Calculations on FeNi<sub>5</sub> (P-3m1, #164) with PBE yield a volume of 11 Å³ per atom.